Calculated properties

| crystal | symmetry | case | method | ionization energy [eV] |
|---|---|---|---|---|
| ZnMg3O4 | Cm | (010) face, film 6.6 angstroms in thickness | HISS | 7.15 |